formula & space group & functional & remark & formation energy per atom [eV/atom] & measured \\
\hline
As2Ga4PSb & Amm2, orthorhombic & PBEsol & - & -0.24 & - \\
gold chromium telluride AuCrTe2 & P-3m1, trigonal & PBEsol & - & 0.02 & - \\
tantalum carbide TaC & P-62m, hexagonal & PBE & - & -0.15 & TaC (Fm-3m): formation enthalpy = -144.1 kJ/mol (298 K) \\
ZrMoN2 & P-3m1 & PET-OMAD-S (machine-learned potential) & - & -1.02 & - \\
C8Si7Sn & Pm, monoclinic & r2SCAN & - & -0.16 & - \\
RhPtAl2 & P4/mmm & r2SCAN & doubtful: it includes the strain energy of another functional's geometry & -1.05 & - \\
Mg2CdZnO4 & Pm & SevenNet-l3i5 (machine-learned potential) & - & -1.90 & - \\
Mg2Cd3Hg3Se8 & P222 & PBE & - & -0.61 & - \\
AsGaIn2Sb2 & Pm, monoclinic & PET-MAD-S 1.6 (machine-learned potential) & - & -0.26 & - \\
zinc zirconium titanium oxide Zn2ZrTiO6 & C2/m, monoclinic & PBE & - & -2.43 & - \\
NbSi5C6 & P3m1 & r2SCAN & doubtful: it includes the strain energy of another functional's geometry & -0.19 & - \\
AlAs2Ga2Sb & I-4m2, tetragonal & LDA & - & -0.29 & - \\